Calculated properties

* Ag [Fm-3m], Cu migration by the vacancy mechanism, on Ag's site, paired with a vacancy of Ag: PBEsol on r2SCAN geometries (remark: the same calculation in r2SCAN missed its lab check on differences between solutes) activation energy of diffusion with equilibrium vacancies 1.69 eV, activation energy of diffusion at a fixed vacancy concentration 0.70 eV